Calculated properties

Os2GeSi2 [Pbcn]
functional: DFT (r2SCAN)
magnetization M: 0.0 μB per atom